Zn at the Σ11 (113)[11̄0] symmetric tilt grain boundary of fcc Al, Al substitutional site, 1.3 Å off the boundary plane, 1 solute/0.93 nm² | r²SCAN (remark: this method missed its lab check) | energy change on moving the solute from a substitutional site in bulk Al to the segregation site: -0.07 eV